Simulation summary

PET-OMat-S (machine-learned potential) predicts that In3Ga2Al2P7 (R3m) has an E_form of -0.4 eV atom⁻¹. r2SCAN+D3(BJ) predicts that Y6AsPS4 (#12) has an E_form of -2.3 eV atom⁻¹. HSE06 hybrid DFT predicts that NiInBi (#186) has an E_form of 0.0 eV atom⁻¹. MACE-MPA-0 (machine-learned potential) predicts that Zr3C2N (#164) has an E_form of -1.2 eV atom⁻¹.